Simulation summary

Si<sub>3</sub>CGe<sub>2</sub> (11-20) in P3m1, #156, slab thickness = 3.6 Å
functional: GGA-PBEsol
average nearest-neighbor distance: 2.083 Å
distance between the top and bottom atomic planes of the slab: 2.802 Å
minimum interatomic distance: 1.806 Å

B<sub>3</sub>As<sub>2</sub>Sb (11-20) in P3m1, #156, slab thickness = 3.5 Å
functional: r²SCAN
average nearest-neighbor distance: 2.011 Å
distance between the top and bottom atomic planes of the slab: 2.459 Å
minimum interatomic distance: 1.961 Å

CoPd, (100) film, about 8 Å thick ({110} on the underlying cubic axes)
functional: GGA-PBEsol
electron work function: 4.60 eV

YPb<sub>2</sub>VO<sub>6</sub> (010) in Amm2, #38, slab thickness = 12.4 Å
functional: GGA-PBEsol
calculated direct band gap: 2.080 eV

PtNiGeSi in Pmc2<sub>1</sub>, #26
functional: GGA-PBE
average volume per atom: 14.5 Å^3/atom

Ga2SbBi in R3m, (11-20) surface, 9.0 Å film
functional: GGA-PBE
electron affinity (EA): 3.98 eV

GaN, Mg<sub>Ga</sub> defect, 1 of 18 replaced
functional: GGA-PBEsol
unit-cell edge length a: 3.187 Å
lattice parameter c: 5.201 Å
average nearest-neighbor distance at the 4-coordinate dopant site: 2.042 Å
relative variation of the volume per atom: 0.705 %

MnTe (11-20) in P6<sub>3</sub>/mmc, #194, slab thickness = 8.3 Å
functional: HSEsol
remark: not the ground state
net magnetization: 2.44 μ_B/atom

ordered Ge<sub>0.25</sub>Si<sub>0.75</sub> (11-20) in P3m1, #156, H-terminated 15.6 Å slab
functional: GGA-PBE
electron affinity (EA): 3.53 eV

GaAl<sub>3</sub>N<sub>2</sub>As<sub>2</sub> in R3m, #160, neutral Al<sub>Ga</sub> defect, 32-atom supercell, elemental reference states
functional: MACE-MPA-0 (machine-learned potential)
formation energy: -0.79 eV

ZrSe<sub>3</sub> in P2<sub>1</sub>/m, #11, neutral Se<sub>i</sub> defect, 32-atom supercell
functional: PBE+D3(BJ)
electronic density of states near the Fermi level (within about 0.4 eV): 0.164 states/eV per atom

ZnSnS2 in R3m, sheet, 3 layers
functional: rev-vdW-DF2
remark: doubtful
electron affinity (EA): 4.59 eV

MgO, Au<sub>Mg</sub> defect, with 3.7% gold
functional: LDA
net spin magnetic moment per cell: 1 μ_B
max. atomic spin moment m<sub>s</sub>: 0.456 μ_B

ordered Sn<sub>0.5</sub>Ge<sub>0.25</sub>Si<sub>0.25</sub> in Cm, #8
functional: revPBE
calculated bandgap energy: 0.00 eV

AlGa5Te5Se, sheet
functional: GGA-PBE
electron affinity (EA): 3.84 eV

LiZnPTe2Se2 in C2
functional: r²SCAN
m<sub>e</sub>*: 0.69 m_e

TiS<sub>2</sub> in P-3m1, #164, neutral V<sub>Ti</sub> defect, 27-atom supercell
functional: GGA-PBE
electronic density of states near the Fermi level (within about 0.4 eV): 0.363 states/eV per atom

YScAlN<sub>3</sub> in P3m1, #156, neutral V<sub>N</sub> defect (next to 3 Sc and 3 Y), 24-atom supercell
functional: revPBE
remark: doubtful
net spin magnetic moment per cell: 0.003 μ_B
max. atomic spin moment m<sub>s</sub>: 0.000 μ_B

β-Sn3N4 in P63/m, (0001) surface, 6.9 Å film
functional: GGA-PBE
electron affinity (EA): 4.85 eV

MgSn<sub>5</sub>O<sub>6</sub> in Cm, #8
functional: LDA
remark: doubtful: it includes the strain energy of another functional's geometry
enthalpy of formation: -1.77 eV atom⁻¹

NbZrZn<sub>2</sub> in Cmm2, #35
functional: PBE+SOC
electronic density of states near the Fermi level (within about 0.4 eV): 0.713 states/eV per atom

Zr4TaC5 in I4/mmm
functional: GGA-PBEsol
bulk elastic modulus: 257 GPa

InGaAlAs<sub>3</sub> (11-20) in P3m1, #156, slab thickness = 4.1 Å
functional: GGA-PBEsol
average nearest-neighbor distance: 2.439 Å
distance between the top and bottom atomic planes of the slab: 2.844 Å
minimum interatomic distance: 2.398 Å

HfZr<sub>2</sub>TiO<sub>8</sub> in I-4, #82, Sb<sub>Ti</sub> defect, 1 of 4 replaced
functional: GGA-PBEsol
energy of substitution: 6.38 eV

Al<sub>5</sub>P<sub>2</sub>As<sub>2</sub>Sb (010) in Imm2, #44, slab thickness = 4.0 Å
functional: r²SCAN
average nearest-neighbor distance: 2.363 Å
distance between the top and bottom atomic planes of the slab: 4.063 Å
minimum interatomic distance: 2.276 Å

GeSi5 in P3m1, (11-20) surface, 7.8 Å film, hydrogen-capped
functional: GGA-PBE
electron affinity (EA): 3.49 eV

TaNb<sub>2</sub>CN<sub>2</sub> in P-6m2, #187, neutral Nb<sub>Ta</sub> defect, biaxially strained by +1.5% in the (0001) plane (ordered-cell indices), supercell of 24 atoms
functional: GGA-PBEsol
mean outward displacement of first-shell atoms from the defect site: 0.011 Å
greatest distance moved by any host atom: 0.012 Å

In, (111)-oriented film, approx. thickness 10 Å, Mg instead of the outermost In
functional: GGA-PBE
average nearest-neighbor distance: 3.117 Å
vertical distance between the top and bottom atoms: 7.639 Å
substituent–host nearest-neighbor distance in the film: 3.090 Å

ordered Sn<sub>0.375</sub>Si<sub>0.125</sub>Ge<sub>0.5</sub> in P3m1, #156, neutral Ge<sub>Si</sub> defect, 32-atom supercell
functional: r2SCANh
calculated HOMO-LUMO energy gap ΔE<sub>HL</sub>: 0.200 eV

IrO<sub>2</sub> in P4<sub>2</sub>/mnm, #136
functional: LDA
electronic density of states near the Fermi level (within about 0.4 eV): 0.484 states/eV per atom

GaInO<sub>3</sub> in R3c, #161
functional: revPBE
m<sub>e</sub>*: 0.16 m_e

Ge3SSeTe(010) in Cm, 8.0 Å thin film
functional: GGA-PBE
average nearest-neighbor distance: 2.537 Å
distance between the top and bottom atomic planes of the slab: 6.442 Å